Computed values

Q: What does SevenNet-l3i5 (machine-learned potential) give for the neutral point defect V_{P} in B6P (boron subphosphide) in R-3m (28-atom cell, P-rich)?
A: The formation energy is 5.96 eV.